Computed values

Ruddlesden–Popper Sr3Co2O5Cl2, +2% (001) biaxial strain, out-of-plane dimension fixed
functional: PBEsol
DOS within ~0.4 eV of EF: 0.580 states/eV per atom
degree of spin polarisation around EF: -68.09 %
energy difference ΔE with respect to the unstrained lattice: 6.670 meV/atom
direction-averaged in-plane stress σip (positive for tension): 3.426 GPa

zinc blende manganese mononitride (F-43m), +2% (110) biaxial strain, out-of-plane dimension fixed
functional: r2SCAN
energy difference ΔE with respect to the unstrained lattice: 13.69 meV/atom
direction-averaged in-plane stress σip (positive for tension): 11.55 GPa

Na2CO3 (C2/m), +2% biaxial strain in the (010) plane
functional: GLLB-SC
effective mass of electrons: 0.68 m₀

InGa2AlSb4 (indium gallium aluminum antimonide) (Pmm2), (100) biaxial strain, ε = -1.5%
functional: SevenNet-0 (machine-learned potential)
energy difference ΔE with respect to the unstrained lattice: 2.708 meV/atom
direction-averaged in-plane stress σip (positive for tension): -0.912 GPa

Eu2BN2F (Pnma)
functional: PBE+U
calculated band gap on the k-point mesh, which may exceed the true gap (0 if below 0.1 eV): 0.98 eV

InY2AlN4 (indium yttrium aluminum nitride) (P-4m2)
functional: PBEsol
frequency of the lowest Γ-point optical mode (negative values denote imaginary frequencies): 99.24 1/cm

Ag-Cu-Pd-Sn compound AgCuPdSn (Pm), (100) biaxial strain, ε = -2.4%
functional: r2SCAN
maximum first-shell Cu–neighbour separation r_max: 3.179 Å
εzz (z normal to the (100) plane): 3.338 %

ordered Hg0.5Zn0.5S (Cm), (001) biaxial strain, ε = -0.8%
functional: r2SCAN
cell volume per atom: 22.4 Å^3/atom

Cs5Sr2As3 (cesium strontium arsenide) (I4/mmm), (100) biaxial strain, ε = +1.5%
functional: PET-MAD-S 1.6 (machine-learned potential)
energy difference ΔE with respect to the unstrained lattice: 1.931 meV/atom
direction-averaged in-plane stress σip (positive for tension): 0.467 GPa

LiBiZr2S6 (Pmm2)
functional: MACE-MPA-0+D3(BJ) (machine-learned potential)
frequency of the lowest Γ-point optical mode (negative values denote imaginary frequencies): -33.37 1/cm

MoO2Br2, sheet, -0.5% biaxial strain in its plane
functional: rSCAN
calculated band gap Eg: 1.48 eV

K3B2Nb3O12 (P31m), (0001) biaxial strain, ε = +1.6%
functional: PBEsol
direction-averaged in-plane stress σip (positive for tension): 5.404 GPa

NbP (I41md), +2% uniaxial strain along [001], other dimensions held
functional: PBEsol
energy difference ΔE with respect to the unstrained lattice: 4.758 meV/atom
σ_uniaxial (tensile > 0): 5.275 GPa

Sn2Si6C7Ge (P3m1)
functional: MACE-MPA-0 (machine-learned potential)
remark: without LO-TO splitting
ω_max(Γ): 823 1/cm

ZnPbSeTe (P3m1)
functional: r2SCAN
effective mass of electrons: 0.42 m₀

low cristobalite (silica), [001] axis strained uniaxially by -1.5%
functional: MACE-MPA-0+D3(BJ) (machine-learned potential)
energy difference ΔE with respect to the unstrained lattice: 0.510 meV/atom
σ_uniaxial (tensile > 0): -0.770 GPa